Calculated properties

Formula & Symmetry & System & Functional & Remark & Result \\
\hline
Tl$_{3}$In$_{5}$S$_{4}$ & P3m1 & - & PBEsol & - & density of states N(E) averaged over approximately E$_{F}$ ± 0.4 eV 0.267 states/eV per atom; highest Γ-point phonon frequency of the simulation cell 211.7 cm^-1; energy of mixing ΔE$_{mix}$ (reference states: In$_{2}$S and Tl$_{2}$S, both in space group P$\bar{3}$m1) -4.422 meV per atom \\
ordered Cd$_{0.25}$Hg$_{0.25}$Zn$_{0.5}$Te & P$\bar{4}$2m & - & r²SCAN & - & computed band-gap energy 0.85 eV \\
Rb$_{2}$TiF$_{4}$Cl$_{2}$ & C2/m & - & TM & doubtful & hole effective mass m$_{h}$* harmonically averaged over directions 3.513 m0 \\
ordered GaP$_{0.5}$As$_{0.5}$ & P3m1 & +2.25% shear strain between [11-20] and [1-100] & r²SCAN & - & frequency of the lowest Γ-point optical mode (negative values denote imaginary frequencies) 42.80 cm^-1 \\
ScPdNi4 & F-43m & -1.5% uniaxial strain along [110] & PBEsol & - & atomic volume 12.3 Å³ per atom \\
Hf$_{3}$P$_{4}$ & I$\bar{4}$3d & - & PET-OMat-S (machine-learned potential) & - & Hill-averaged shear modulus G$_{H}$ 61.18 GPa; Young's modulus E in the Hill approximation 158.9 GPa; C11 219.1 GPa; C12 87.78 GPa; C44 58.37 GPa; ν$_{VRH}$ 0.299 \\
Ta$_{2}$CrFe & P4/mmm & - & HSE06 & doubtful & incompressibility 158 GPa \\
CuAu$_{5}$ & Cmmm & - & WC & - & density of states N(E) averaged over approximately E$_{F}$ ± 0.2 eV 0.272 states/eV per atom \\
LaAuS$_{2}$ & C2/m & - & MACE-MPA-0 (machine-learned potential) & - & frequency of the lowest Γ-point optical mode (negative values denote imaginary frequencies) 52.08 cm^-1 \\
AgBS2 & I-42d & - & PBEsol & - & E$_{form}$ -0.30 eV per atom \\
Sc2PbHfO6 & R3 & - & PBEsol & - & static dielectric constant ε$_{0}$ 26.2 \\
ordered Ba$_{0.5}$Ca$_{0.5}$InAlTe$_{4}$ & P422 & -3% biaxial strain in the (001) plane, other dimensions held & OFR2 & - & computed minimum direct band gap 1.074 eV \\
Ag$_{4}$S$_{3}$O$_{3}$ & P1 & at 2.5 GPa & PBEsol & - & atomic volume 15.3 Å³ per atom \\
Ti$_{4}$InSnC$_{2}$ & P$\bar{6}$m2 & on the lattice of Ti4InAlC2 & SCAN & - & density of states N(E) averaged over approximately E$_{F}$ ± 0.2 eV 0.350 states/eV per atom \\
VRuSi & I4mm & - & HISS & - & computed band-gap energy 0.00 eV \\
CaCdAsH & P6$_{3}$mc & +1% uniaxial strain along [11-20] & PBEsol & doubtful & average electronic part of the relative permittivity 9.694; direction-averaged n(0) 3.113 \\
InGaZnO$_{4}$ & R3m & at 2.5 GPa & r²SCAN & without LO-TO splitting & maximum zone-center phonon frequency (no LO-TO splitting) 661 cm^-1 \\
Ta$_{2}$GaC & R3m & - & MACE-MPA-0 (machine-learned potential) & without LO-TO splitting & maximum zone-center phonon frequency (no LO-TO splitting) 515 cm^-1 \\
GaAl$_{2}$Sb$_{3}$ & C222$_{1}$ & - & PBEsol & - & computed minimum direct band gap 0.879 eV \\
Rb$_{3}$CdH$_{5}$ & I4/mcm & - & PBEsol & - & atomic volume 20.6 Å³ per atom \\
Ba$_{2}$HfOS$_{3}$ & Immm & - & r2SCAN+D3(BJ) & - & effective mass of electrons 0.59 m0 \\
Pt$_{3}$Ag & I4/mmm & - & r²SCAN & - & density of states N(E) averaged over approximately E$_{F}$ ± 0.2 eV 1.241 states/eV per atom; Fermi-surface average of v$_{F}$ 2.882 10⁵ m/s; direction-averaged ω$_{p}$ 5.211 eV; ab-plane unscreened plasma frequency 5.426 eV; mean ρ$_{0}$ × λ over crystal directions 7.681 10⁻¹⁶ Ω m²; ab-plane ρ × λ 7.112 10⁻¹⁶ Ω m² \\
AlInSi$_{2}$O$_{7}$ & C2 & - & AM05 & - & effective mass of electrons 0.43 m0 \\
Cd2Zn3Se5 & R3m & - & r²SCAN & - & computed band-gap energy 1.24 eV \\